Calculated properties

- α-cristobalite SiO2(101) with 4.9 single silanols per nm², band of the Si-O stretch of O bonded to Ru and Si (one mode per cell) at the reacting site after the step O-Ru(C5H5)* + H2O → O-Ru(OH)* + CpH (earlier: RuCp2 binds at O-H and loses Cp as CpH), 1.6 nm² cell: r²SCAN+rVV10 (remark: the product may have lower forms) average length of the bonds undergoing the stretching vibration 1.603 Å, bond-projected interatomic force constant in Cartesian coordinates 30.0 eV/Å², contribution of the assigned motion to the band 63 %